Formula; Space group; Functional; avg. Bader charge (Sn) [e]; avg. Bader charge (Bi) [e]; avg. Bader charge (Sb) [e]
SnBiSb2; R-3m; r²SCAN+rVV10; 0.35; 0.28; -0.31